First-principles data

crystal, symmetry, functional, largest atomic moment [μB], magnetisation [T], size of the spin polarisation at Fermi level [%], lead of parallel spins over the best other order [meV per magnetic atom]
EuPtIn, "Pnma, no. 62", DFT (PBE), 6.69, 0.00, 0.0, -1